Crystal; Theory; Remark; Activation barrier from the adsorbed reactant [eV]
decomposition step of surface-bound cyclic CH2CH2CH2CH2CH to cyclic CH2CH2CH2CHCH plus adsorbed H on Ru(0001); optB88-vdW//rev-vdW-DF2; the same calculation in rev-vdW-DF2 missed its lab check; 0.13